1. perovskite BaZrO3 with 1 Si for Zr in 8 formula units, stress-free, space group P1, pseudocubic axes a ≤ b ≤ c, single domain at 0 K and fixed strain: LDA (remark: the same calculation in r2SCAN+rVV10 missed its lab check; a very soft mode makes the permittivity uncertain along one axis; functionals disagree over twofold along one direction; functionals disagree on how polar it is) isotropic average of the static dielectric tensor 182, static κ along the a axis 136, static permittivity in the b direction 199, static εr along c 211
2. 2H-aluminum nitride, Hf(Al), charge +1: PBEsol (partly with r²SCAN force constants) + T-matrix (remark: not checked against measurements; the defect's scattering is probably a little low; a charged defect's resonance can depend on the cell's size) lowest-lying phonon scattering resonance frequency, phase-shift derived, sharp or broad 3.0 THz
3. amorphous In-Ga-Zn-O (In:Ga:Zn = 1:4:1), Ga atom (bonded to 4 O; 2.92 Å from the defect) at an O vacancy holding two H (charge +2; as one H on metal and a hydroxyl; the missing O was bonded to 1 In, 1 Ga and 1 Zn; nearest metals Ga at 2.0 Å, In at 2.2 Å, Zn at 2.2 Å, Ga at 3.2 Å and Ga at 3.8 Å): LAK on r²SCAN geometries (remark: such values missed their lab check; a learned potential made the glass) ⁷¹Ga quadrupolar coupling constant C_Q -12.5 MHz
4. uncovered (110) face of molybdenum, band of the antisymmetric C-H stretch of CH3 bonded to Mo and Si (2 modes per cell) at the reacting site before the step Cl* + SiMe3* → SiMe3Cl (earlier: SiMe3Cl dissociates at its bond to Cl), 1.1 nm² cell: rev-vdW-DF2 (remark: not checked against measurements) out-of-plane IR intensity per cell 0.0 km/mol
5. gallium zinc oxide (amorphous, 1 Ga per 5 Zn), Zn atom (bonded to 4 O; 2.89 Å from the defect) at interstitial H (charge -1; as a hydroxyl; nearest metals Ga at 2.2 Å, Ga at 2.5 Å, Zn at 2.6 Å, Zn at 2.6 Å and Zn at 2.9 Å): r2SCAN (remark: not checked against measurements; a learned potential made the glass; it may ionize in a larger cell; metals trap two of the electrons, and in HSE06 such forms are almost never as stable as charge +1; without the cell's charged background, about 0.2 eV higher per unit of positive charge; with the core hole its sign may differ) initial-state ΔBE(Zn 1s) vs. the Zn mean in the defect-free film 0.19 eV, Zn 1s BE shift (initial state only, same atom, defective minus pristine) -0.08 eV
6. gaseous MoH(CO)2, name: dicarbonylhydridomolybdenum: binary-encounter-Bethe (BEB) theory on G0W0 levels//ωB97X-D3(BJ) (remark: not checked against measurements) total cross section for ionization by electron impact at 8 eV 0.0337 Å², total cross section for ionization by electron impact at 10 eV 0.805 Å², total cross section for ionization by electron impact at 12 eV 1.79 Å², total cross section for ionization by electron impact at 15 eV 3.26 Å², total cross section for ionization by electron impact at 20 eV 6.13 Å², total cross section for ionization by electron impact at 30 eV 9.92 Å²
7. vapor-phase conversion of RhCl(CO)2 and SiF4 into RhF(CO)2 and SiClF3 by exchange of ligands: ωB97X-D3(BJ) ΔrS(298 K, 1 bar) 13.9 J/(mol K), ΔZPE_rxn -1.4 kJ mol⁻¹
8. aqueous cleavage of the Si-O bond of Si(OSiH3)2(O⁻)-OSiH3 (a cluster model of SiO2 in an alkali) by H3PO4, 3 further explicit waters, etchant at 1 mol/L, associative path: r²SCAN-D4/SMD//B3LYP-D4 (remark: this method missed its lab check) G_rel of the reactant complex (RC) at 25 °C, with the infinitely separated reactants set to zero -50.0 kJ mol⁻¹, Gibbs free energy change at 25 °C from the separated reactants to transition state 1 (Si-O bond-forming step) -13.0 kJ mol⁻¹, free energy ΔG of the reaction intermediate referenced to infinitely separated reactants (adduct, 25 °C) -25.0 kJ mol⁻¹, free energy of the second transition state (Si–O bond breaking and hydrogen transfer) with respect to the isolated reactants at 25 °C 6.9 kJ mol⁻¹, G_rel of the product complex (25 °C, reference: infinitely separated reactants) -45.7 kJ mol⁻¹
9. bixbyite indium oxide (space group #206), Si(In)–Mo(In) complex, charge +2, spin 1, on the In site with 6 O at a mean 2.19 Å and the In site with 6 O at a mean 2.19 Å, about C1 symmetry, nucleus: In with 6 O at 2.15 to 2.37 Å, 3.3 Å from the atom with the most spin: r²SCAN on HSE06 geometries NQCC of ¹¹⁵In 192 MHz, atomic spin population (Voronoi partitioning) 0.017 electrons
10. bcc-W(110)/TiN/bcc-W(110) with a roughly 5 Å melt-quenched TiN layer, the lowest in energy of 3 small samples, listed from the bottom up, close-packed rows parallel: PBEsol (remark: the same calculation in r2SCAN missed its lab check; a learned potential made the glass; the film has reacted with the leads) rigid work of separation at the weakest rigid cut 5.39 J/m2, relaxed work of separation at the weakest unrelaxed cut 4.18 J/m2, unrelaxed separation work between the underlying W and the TiN 6.76 J/m2, rigid work of separation between the TiN and the upper W 6.10 J/m2
11. tantalum nitride (space group #189), He(i), most stable site, He taken from He gas: PBEsol on rescaled r²SCAN geometries (remark: not checked against measurements) heat of solution without zero-point correction 4.76 eV, solution energy E_sol with r²SCAN ZPE 4.94 eV
12. α-cristobalite SiO2(101) with a single-silanol density of 4.9 nm⁻², reaction O-SiCl3* + H2O2 → O-SiCl2(OOH)* + HCl (co-reactant's ligand exchange; following O-H* + SiCl4 → O-SiCl3* + HCl; the grafted Si is bonded to one O of the surface), 1.63 nm² cell: transition-state theory on HSE06-D3(BJ)//r²SCAN+rVV10 with a ωB97M-V cluster correction (remark: r2SCAN+rVV10 missed its lab check on barriers) log10(k/s⁻¹) from the adsorbed state at 300 °C 2.5, log10(k/s⁻¹) from the adsorbed state at 400 °C 3.7
13. gas-phase dissociative ionization e⁻ + NbF5(OMe2) → NbF4(OMe2)⁺ + F + 2 e⁻: r²SCAN-D4//ωB97X-D3(BJ) (remark: not checked against measurements) thermodynamic threshold (T = 0 K) 12.38 eV
14. pristine anatase TiO2(101), O atom (bonded to Mo) of intact adsorbed MoOCl4, coverage 0.86 per nm²: r²SCAN ΔSCF on r²SCAN+rVV10 geometries (remark: not checked against measurements; partly dissociated, with a bond stretched by over 18%; at best metastable, as a reacted form is lower) EB(O 1s) − EB(O 1s, O bonded to Mo in MoOCl4 gas) -1.94 eV, initial-state component of the O 1s binding energy shift with respect to O bound to Mo in gaseous MoOCl4 -0.48 eV, core-hole screening part of the O 1s CLS relative to O bonded to Mo in an isolated MoOCl4 molecule -1.46 eV
15. gaseous YPhCl2⁻, doublet, rearranged, anion of: dichloro(phenyl)yttrium: ωB97X-D3(BJ) charge on the Y atom from Hirshfeld population analysis (HPA) 0.24 e, Hirshfeld charge on each Cl atom -0.39 e, Hirshfeld spin population ρ_spin(Y) 0.92, Hirshfeld ρs per Cl atom 0.02
16. gas-phase ion-pair formation e⁻ + MoOCl(OiPr) → MoO(OiPr)⁺ + Cl⁻ + e⁻: CCSD(T)//ωB97X-D3(BJ) (remark: not checked against measurements; some of this molecule's thresholds have a large triples correction) thermodynamic threshold (T = 0 K) 8.32 eV
17. SiH2(GeH3)–GeH3 + H2O (aqueous Si–Ge cleavage, SiGe cluster model), 1 further explicit water, in pure water, an alternative to the lowest path found, direct path with no adduct: ωB97M-V/SMD//B3LYP-D4 (remark: this method missed its lab check; ωB97M-V's barriers for Ge and SiGe are far above those from measured etch rates) Gibbs free energy of activation ΔG‡ at 25 °C for the greatest climb from the reactants or any previously reached minimum 148.3 kJ mol⁻¹
18. ZrS2 monolayer on a polar CuBiP2S6 monolayer, √3×√3 on 1×1 cells, rotated by 30°, the polar layer strained to fit, the polar layer's dipole towards ZrS2, which lies on its side with the Cu: HSE06 on r²SCAN+rVV10 geometries (remark: not checked against measurements) valence band maximum relative to the vacuum above (at 0.47 of the way from Γ to M in the supercell's folded zone) -6.485 eV, layer-resolved VBM weight (layer 1, numbered bottom to top) 98 %, layer-resolved VBM weight (layer 2, numbered bottom to top) 2 %, E_CBM relative to the upper vacuum level, at M in the supercell's folded zone -5.105 eV, proportion of the conduction-band-edge state localised in layer 1 from the bottom 1 %, proportion of the conduction-band-edge state localised in layer 2 from the bottom 99 %
19. t-ZrO2 (001) slab in vacuum (P42/nmc, 6 cation layers), indexed on a 3.6 × 3.6 × 5.2 Å cell, with 1 × (O replaced by 2 F) on each face per 26 Å² cell: LDA on r²SCAN+rVV10 geometries (remark: not checked against measurements; the film left that phase as it relaxed, and what it became depends on the search; the bare film is only metastable) oxygen-to-fluorine substitution energy of the bare film per O replaced by 2 F (reactant HF, byproduct H2O, negative if favorable) -2.990 eV
20. amorphous In-Ga oxide (In:Ga = 1:2), O atom (bonded to 2 In and 1 Ga at 1.91 to 2.23 Å), defect-free, quenched sample 7: HSE06 on r²SCAN geometries (remark: such values missed their lab check; a learned potential made the glass) C_Q (e²qQ/h) of ¹⁷O -2.74 MHz
21. clean Cu(110) single-crystal surface, ordered monolayer of the thiol C10H5F17S (R-SH → RS* + ½ H2, R = 1H,1H,2H,2H-perfluorodecyl), 3.72 molecules per nm², 2 per cell: rev-vdW-DF2 (remark: this kind of calculation missed its lab check; without the metal adatoms that real thiolates bind; such changes were mostly too negative; a thicker slab binds a little more weakly) work function change upon coating 0.78 eV
22. purple plague (space group #225), vacancy-mediated migration of Sb, on Al's site, paired with a vacancy of Al: r2SCAN (remark: not checked against measurements; activation energies built on it missed their lab check) migration energy for three-dimensional diffusion 1.27 eV, highest saddle-point energy for solute jumps, relative to the most stable solute–vacancy pair 1.27 eV
23. reaction Ru(CH2CHCHCH2)(PhEt)* + O* → Ru(CH2CHCHCH)(PhEt)* + OH* on Ru(10-15) precovered with 5.9 O per nm², 1.69 nm² cell, PhEt: ethylbenzene: optB88-vdW//rev-vdW-DF2 (remark: the same calculation in rev-vdW-DF2 missed its lab check on clean surfaces' barriers; the layer rearranges into a higher form than its reference, and a lower one may exist; the search may have missed a lower arrangement of the layer; the clean surface's cell may differ in width) change in transition-state energy from the clean surface, with both energies relative to the gas 1.25 eV
24. dimerized Ge(100) slab (2×1 reconstruction, one terminal H per dimer atom), band of the C-H stretch of CH2 bonded to C and N (the lower in wavenumber of 2 such; one mode per cell) at the reacting site after the step Ge-H* + Hf(NEtMe)4 → Ge-NEtMe* + HfH(NEtMe)3, 1.3 nm² cell: PBEsol (remark: not checked against measurements; the product may have lower forms; rough, from few k-points) IIR per cell (in-plane, x + y) 190 km/mol